First-principles data

Calculations on the gas-phase DEA reaction AlH$_2$(NH$_2$) + e⁻ → AlH(NH$_2$)⁻ + H with ωB97M-V//ωB97X-D3(BJ) (remark: not checked against measurements) yield a thermochemical threshold energy at 0 K of 2.70 eV.

Calculations on an isolated pair of neutral Be and N atoms (lowest electronic state found, head-on collision, by centre-of-mass energy) with scalar-relativistic PBE0 (remark: not checked against measurements) yield a distance of closest approach (at 1 eV) of 1.127 Å, a distance of closest approach (at 3 eV) of 1.050 Å, a distance of closest approach (at 10 eV) of 0.912 Å, a distance of closest approach (at 30 eV) of 0.732 Å, a distance of closest approach (at 100 eV) of 0.4733 Å and a distance of closest approach (at 300 eV) of 0.3049 Å.

Calculations on S migration by the interstitial mechanism in IrAl (Pm-3m) (under 1 bar of S2, as if the solution stayed dilute and no compound formed) with RPBE + harmonic transition-state theory on rescaled r²SCAN geometries and vibrations (remark: not checked against measurements; the real crystal is probably full of vacancies, unlike this ideal one; the small cell strains the interstitial, raising its energy; the small cell strains the saddle, raising its energy) yield a log10 of the permeability in atoms/(m s) (100 °C) of -69.1, a log10 of the permeability in atoms/(m s) (400 °C) of -30.6 and a log10 of the permeability in atoms/(m s) (800 °C) of -12.7.

Calculations on the vanadium–gold neutral-atom pair in isolation (lowest-energy state found, separate α and β spatial orbitals) with scalar-relativistic r²SCAN yield a net number of unpaired spins (1.3 Å apart) of 4, a net number of unpaired spins (1.4 Å apart) of 4, a net number of unpaired spins (1.5 Å apart) of 4, a net number of unpaired spins (1.6 Å apart) of 4, a net number of unpaired spins (1.8 Å apart) of 4 and a net number of unpaired spins (2 Å apart) of 4.

With HSE06, we obtain for an Os dopant on a Hf site in monoclinic hafnium oxide (P2$_1$/c, #14) (net magnetization 2 μB (q = 0), 1 μB (q = -1)) (remark: the host also self-traps holes; such barriers missed their lab check, and real ones can be far lower) a Marcus capture barrier (hole capture at charge -1) of 2.18 eV.

With HSE06 on r²SCAN geometries, we obtain for an O atom (neighbours Ga at 1.83 Å (which has 3 O), Zn at 1.99 Å (4 O), Zn at 2.06 Å (4 O), Zn at 2.11 Å (4 O); 3.25 Å from the defect) at an O vacancy (charge +1; the missing O was bonded to 1 Ga and 3 Zn; nearest metals Ga at 1.8 Å, Zn at 2.3 Å, Zn at 2.3 Å, Zn at 2.4 Å and Zn at 3.5 Å) in amorphous oxide of Ga and Zn in the atomic ratio 1:5 (remark: not checked against measurements; a learned potential made the glass; this form is never the stable one in HSE06) an isotropic ¹⁷O hyperfine coupling of -28.8 MHz, a principal ¹⁷O hyperfine value (smallest in size) of -20.3 MHz, a principal ¹⁷O hyperfine value (middle in size) of -20.8 MHz and a principal ¹⁷O hyperfine value (largest in size) of -45.2 MHz.

Calculations on interstitial O at the coincidence interface of Al-terminated θ-CuAl2(001) with TiN(001) (solute coverage 1 atom per 0.72 nm², 1:4 coincidence cell, 0° rotation, TiN strained 0.3% and 0.3%) with r2SCAN (remark: this method missed its lab check; an idealized interface, with no sites tried inside the TiN) yield a Rice-Wang change in the work of separation per solute atom (negative if embrittling) (solute on the CuAl2 fracture surface) of -0.33 eV and a change in the work of separation per area (solute on the CuAl2 fracture surface) of -0.07 J/m².

Calculations on a Ni dopant on a Ga site in zinc-blende gallium arsenide (net magnetization 3 μB (q = 0), 2 μB (q = -1)) with DD-r²SCAN (remark: such values missed their lab check) yield a relaxation energy (charge 0, from the geometry of charge -1) of 0.13 eV, a Huang Rhys factor (charge 0, from the geometry of charge -1) of 9.3, an effective phonon energy (charge 0, along the 0/-1 configuration coordinate) of 13 meV, a relaxation energy (charge -1, from the geometry of charge 0) of 0.14 eV, a Huang Rhys factor (charge -1, from the geometry of charge 0) of 9.6 and an effective phonon energy (charge -1, along the 0/-1 configuration coordinate) of 14 meV.

With PBEsol, we obtain for the Zr vacancy on Al-terminated P6/mmm Zr4Al3(0001) (non-reconstructed surface, lowest-γ termination) (remark: not checked against measurements; its lowest form is Al vacancy plus Al on Zr's site) an effective formation energy (against the bulk, stoichiometric crystal at 300 °C) of 3.04 eV.

With r²SCAN + T-matrix, we obtain for interstitial Zn in diamond-cubic germanium (Fd-3m, #227) (uncharged) (remark: not checked against measurements; sensitive to a small gap between the defect's levels) a resonant phonon-scattering frequency of 3.8 THz.

With transition-state theory on r²SCAN+rVV10 (no better than guessing on published processes), we obtain for the initial uptake of HfCl4 after the inhibitor C6H6 (100 Pa; a layer with a one-molecule gap in each cell wherever it stays) on bare W(110) surface relative to amorphous SiO$_2$ with 4.1 OH nm⁻² (precursor partial pressure 10 Pa) (remark: this method missed its lab check on sticking probabilities; first steps on ideal surfaces, not a film's selectivity; one patch of a glass that a learned potential made; the slab has a lower form; this approach missed its lab check on selectivity; uptake on W(110) may be too high) a log10 of the uptake rate on W(110) over that on SiO2 (150 °C) of 0.0, a log10 of the uptake rate on W(110) over that on SiO2 (250 °C) of 0.0 and a log10 of the uptake rate on W(110) over that on SiO2 (350 °C) of 0.0.

Calculations on a Si dopant on an O site in corundum (alumina) with DD-RSH-CAM yield an emission width at 300 K (hole capture at charge +3) of 0.88 eV.

Calculations on an O atom (bonded to 3 In at 2.07 to 2.34 Å and 1 Hf at 2.23 Å; 0.9 Å into the amorphous In2O3 from the interface) in a stack of amorphous HfO$_2$ on an amorphous In$_2$O$_3$ substrate with HSE06 ΔSCF (remark: atoms' shifts narrowly missed their lab check; one small model of the interface) yield a core-level O 1s binding-energy shift (relative to the mean line inside the amorphous In2O3) of 0.06 eV.

Calculations on a surface Ru atom (bonded to 9 Ru, and to I of the adsorbate; 1.2 Å below the adsorbate-free surface's top heavy atom; one of 2 alike) beside intact adsorbed TiI4 on Ru(0001) surface with a 1/4 ML p(2×2) oxygen adlayer in hcp hollow sites (surface coverage 0.99 nm⁻²) with RPBE ΔSCF on r²SCAN+rVV10 geometries (remark: its lab check passed, but had no case like this; partly dissociated, with a bond stretched by over 18%; at best metastable, as a reacted form is lower; a bond of the surface opens) yield a core-level Ru 3d5/2 binding energy (from the Fermi level, calibrated to one measured line) of 279.59 eV and a core-level Ru 3d5/2 binding-energy shift (relative to the substrate's own line) of -0.40 eV.

Calculations on the reaction Cl* + H* → HCl(g) (recombinative desorption) at neighbouring atoms of two dimers in one row (Ge-Cl and Sn-H) on clean Ge(001)-(2×1) apart from the reaction site (lateral cell area of 2.56 nm²) with transition-state theory on HSE06-D3(BJ)//r²SCAN+rVV10 (remark: r2SCAN+rVV10 missed its lab check on barriers; the products lie above the transition state) yield a log10 of the rate constant of crossing the barrier in s⁻¹ (300 °C) of 3.0, a log10 of the rate constant of crossing the barrier in s⁻¹ (400 °C) of 4.5 and a log10 of the rate constant of crossing the barrier in s⁻¹ (500 °C) of 5.6.

With LDA, we obtain for SrTiO$_3$ perovskite with 2 Nb on Ti sites and 1 strontium vacancy per 4 f.u. (stress-free C2 cell, most stable ordering found, pseudocubic frame with a ≤ b ≤ c) (remark: the same calculation in PBEsol on the r2SCAN+rVV10 structure missed its lab check) an optical permittivity along a of 6.14, an optical permittivity along b of 6.08 and an optical permittivity along c of 6.01.

With rev-vdW-DF2, we obtain for Nb in place of one Ni atom 0.3 Å below the Ni/Si-terminated NiSi(111) surface (axes b < a < c, Nb relaxes off the site) (remark: this method missed its lab check on pure metals) a substitution energy (Nb taken from solid Nb, Ni returned to ferromagnetic solid Ni) of 0.95 eV and a segregation energy (from the like site 4.0 Å deep, negative if this site is favored) of -0.70 eV.

With r²SCAN ΔSCF on r²SCAN+rVV10 geometries, we obtain for a Si atom (in Cl2Si; bonded to 2 Cl, and to Ru of the surface) of reacted SiCl4 (split into Cl2Si (on Ru) and 2 × Cl (on Al and Ru)) on clean RuAl(110) surface (surface coverage 1.00 nm⁻²) (remark: not checked against measurements; other products may be lower) a core-level Si 2p3/2 binding-energy shift (relative to Si bonded to 4 Cl in gaseous SiCl4, after adding the adsorbate-free surface's work function) of -4.77 eV, an initial-state part of the Si 2p3/2 shift (relative to Si bonded to 4 Cl in gaseous SiCl4, after adding the adsorbate-free surface's work function) of -1.52 eV and a final-state (screening) part of the Si 2p3/2 shift (relative to Si bonded to 4 Cl in gaseous SiCl4, after adding the adsorbate-free surface's work function) of -3.25 eV.

With r²SCAN+rVV10, we obtain for a 5-atom Mo cluster on the bare NiAl(110) surface (most stable structure located, not reacted with the substrate) (remark: this method missed its lab check) a binding energy per atom against isolated adatoms (positive if bound) of 1.36 eV, an energy to detach one atom as an isolated adatom of 0.89 eV, an energy per atom relative to the bulk metal of 1.80 eV and a binding energy per atom against free atoms (positive if bound) of 4.19 eV.

Calculations on the hcp Ru(0001) / one sheet of graphene / CsCl-type NiAl(110) junction (listed bottom to top, matched 15:18:8 in surface cells, largest strain 2.6%, twist angles 18° then 19° between close-packed rows of neighbouring layers, using the sheet's zigzag rows) with rev-vdW-DF2 (remark: the same calculation in r2SCAN missed its lab check; an idealized interface; a lower structure may exist) yield a work of adhesion (between the lower Ru and the graphene) of 0.53 J/m² and a work of adhesion (between the graphene and the upper NiAl) of 0.47 J/m².

Calculations on Nb on Si's site in 4H-SiC (P63mc) (on the quasi-cubic site of Si, net spin 1 μB at charge 0 and 2 μB at charge -1) with r2SCAN (remark: this method missed its lab check) yield a transition level above valence band (0/-1) of 2.42 eV and a transition level below conduction band (0/-1) of 0.19 eV.

With rev-vdW-DF2, we obtain for Ga_Al in Al$_3$Sc(111) (Al/Sc-terminated, site depth 4.9 Å) (remark: this method missed its lab check on pure metals) a substitution energy (Ga taken from gaseous GaH3 minus 3/2 H2, Al returned to solid Al) of -1.59 eV.

Calculations on a Cl atom (in Cl3GaHHfO2; bonded to Hf; one of 3 alike) of the adsorbed product of the step Ga-O-H* + HfCl4 → Ga-O-HfCl3* + HCl (earlier: GaMe3 binds at O-H and loses Me as CH4, then H2O replaces the grafted group's Me with OH, releasing CH4 (twice)) on α-cristobalite SiO$_2$(101) surface with 4.9 single silanol groups per nm² (surface coverage 0.61 nm⁻²) with r²SCAN on r²SCAN+rVV10 geometries (remark: the product may have lower forms) yield a Bader charge of Cl (ground state) of -0.65 e, a Bader charge of Cl (with the core hole, counting its charge) of 0.08 e, an adsorbate's gain of Bader electrons with the core hole (which overstates the charge transfer) of 0.08 and a range of the initial-state Cl 2p3/2 shifts over the like atoms (highest less lowest) of 0.32 eV.

Calculations on a single Ir adatom at a type-A step edge (square microfacet) of Co(0001) with transition-state theory on r²SCAN+rVV10 with RPBE's prefactor (remark: this method missed its lab check on barriers; the prefactor is assumed, and may be tenfold off) yield a rate per path of descending the step by exchange (25 °C) of 2e+10 s⁻¹ and a rate per path of descending the step by exchange (100 °C) of 4.9e+10 s⁻¹.